DFT results

transition-state theory on r2SCAN+rVV10 gives tetrakis(dimethylamido)molybdenum adsorbed on a full inhibitor layer of (dimethylamino)trimethylsilane (bound by SiMe3(NMe2) → SiC5H14N* + ½ H2; 2.0 per nm²) on clean (110) surface of molybdenum (1.54 nm² supercell, gas pressure 10 Pa) (remark: not checked against measurements; with estimated vibrations) a log10 of the equilibrium fractional coverage by the intact molecule, ignoring reactions (250 °C) of -9.6.
transition-state theory on r2SCAN+rVV10 gives aniline adsorbed on SiO2 (amorphous, Si-CH3 surface density 4.1/nm²) (1.45 nm² supercell, gas pressure 10 Pa) (remark: not checked against measurements; one patch of a glass that a learned potential made; the slab may have a lower form) a log10 of the equilibrium fractional coverage by the intact molecule, ignoring reactions (250 °C) of -5.6.
transition-state theory on r2SCAN+rVV10 gives (cyclopentadienyl)tris(dimethylamido)hafnium adsorbed on a full inhibitor layer of aniline (bound by aniline → C6H6N* + ½ H2; 2.0 per nm²), less one molecule per cell, on clean (110) surface of tungsten (1.48 nm² supercell, gas pressure 10 Pa) (remark: not checked against measurements; with estimated vibrations) a log10 of the equilibrium fractional coverage by the intact molecule, ignoring reactions (250 °C) of 0.0.
transition-state theory on rev-vdW-DF2//r2SCAN+rVV10 predicts that (cyclopentadienyl)tris(dimethylamido)hafnium adsorbed on a full inhibitor layer of aniline (bound by aniline + OH* → C6H6N* + H2O; 4.2 per nm²) on a-HfO2 with an OH site density of 6.7 sites/nm² (1.19 nm² supercell, gas pressure 10 Pa) (remark: not checked against measurements; one patch of a glass that a learned potential made; with estimated vibrations) has a log10 of the equilibrium fractional coverage by the intact molecule, ignoring reactions (250 °C) of -9.9.
transition-state theory on HSE06-D3(BJ)//r2SCAN+rVV10 gives GaCl3 adsorbed on a full inhibitor layer of (dimethylamino)trimethylsilane (bound by SiMe3(NMe2) + H* → SiC3H9* + C2H7N; 2.7 per nm²), less one molecule per cell, on a-Al2O3 with an OH site density of 7.2 sites/nm² (1.11 nm² supercell, gas pressure 10 Pa) (remark: not checked against measurements; one patch of a glass that a learned potential made; the slab has a lower form; with estimated vibrations) a log10 of the equilibrium fractional coverage by the intact molecule, ignoring reactions (250 °C) of 0.0.
transition-state theory on r2SCAN+rVV10 predicts that bis(ethylcyclopentadienyl)ruthenium adsorbed on a full inhibitor layer of ethanethiol (bound by EtSH → C2H5S* + ½ H2; 6.3 per nm²) on bare Ru(0001) (1.57 nm² cell, gas at 10 Pa) (remark: not checked against measurements; with estimated vibrations) has a log10 of the equilibrium fractional coverage by the intact molecule, ignoring reactions (250 °C) of -8.3.
transition-state theory on optB88-vdW//r2SCAN+rVV10 predicts that tetrakis(dimethylamido)hafnium adsorbed on a full inhibitor layer of bis(dimethylamino)dimethylsilane (bound by SiMe2(NMe2)2 + H* → SiC4H12N* + C2H7N; 2.0 per nm²) on β-Si3N4(0001) with mixed OH/NH termination (6.0 and 6.0 groups per nm², respectively) (1.50 nm² supercell, gas pressure 10 Pa) (remark: not checked against measurements; the slab has a lower form; with estimated vibrations) has a log10 of the equilibrium fractional coverage by the intact molecule, ignoring reactions (250 °C) of -8.4.
transition-state theory on optB88-vdW//r2SCAN+rVV10 predicts that MoCl5 adsorbed on a full inhibitor layer of acetylacetone (enol) (bound by Hacac → C5H7O2* + ½ H2; 2.7 per nm²) on clean (0001) surface of cobalt (1.47 nm² supercell, gas pressure 10 Pa) (remark: not checked against measurements; each molecule is taken to wait as the bound ion; the adsorbed precursor is ionized, so this holds only at about one per cell; the inhibitors move aside, over an unknown barrier; with estimated vibrations) has a log10 of the equilibrium fractional coverage by the intact molecule, ignoring reactions (400 °C) of -1.1.